| formula | symmetry | case | functional | calculated energy gap [eV] | observed |
|---|---|---|---|---|---|
| AlGaTi | P4/nmm | - | HSE06 | 0.00 | - |
| Au5Sn | R32 | at 5 GPa | PBEsol | 0.00 | Au5Sn (R32) at ambient pressure: band gap = 0 eV (a metal, no gap) |